DFT-r2SCAN gives the (100) surface of SrCaZrTiN4 (space group P4mm) a surface energy of 1.19 J/m2.
DFT-r2SCAN gives the Pd2GaSi(10-1) surface (space group No. 4) a surface energy of 0.91 J/m2.
r2SCAN+rVV10 predicts that the (001) surface of Cu2CdSiS4 (space group I-42m) has a surface energy of 0.54 J/m2.
r2SCAN+rVV10 gives the Cs2WO4(111) surface (space group No. 62) a surface energy of 0.34 J/m2.